{"compound": "BaS6", "space_group": "No. 15", "method": "r2SCAN", "a [Å]": 10.32, "b lattice parameter [Å]": 8.451, "unit cell dimension c [Å]": 9.344, "crystallographic density D_x [g/cm3]": 2.816, "avg. NN distance r_NN [Å]": 2.193, "conventional unit-cell parameter β [deg]": 107.4}
{"compound": "TiNbZnSn", "space_group": "Pmmm", "system": "Pb substituting for Sn, 1 in 8", "method": "r2SCAN", "a [Å]": 3.967, "b lattice parameter [Å]": 4.067, "unit cell dimension c [Å]": 4.311, "⟨d_NN⟩ (dopant site, 12-fold coordination) [Å]": 2.933, "ΔV_atom/V_atom [%]": 0.453}
{"compound": "Sr2PdO4", "space_group": "Pbam", "system": "N substituting for O (next to 1 Pd), 1 in 16", "method": "r2SCAN", "a [Å]": 6.115, "b lattice parameter [Å]": 9.860, "unit cell dimension c [Å]": 3.314, "d_avg (doped site to nearest atom) [Å]": 1.936, "ΔV_atom/V_atom [%]": 0.669}
{"compound": "Pb2SnSTe2", "space_group": "No. 156", "system": "Se on the Te site (Se_Te) (next to 6 Pb), 1 of 8 replaced", "method": "r2SCAN", "a [Å]": 4.437, "⟨d_NN⟩ (dopant site, 6-fold coordination) [Å]": 3.145}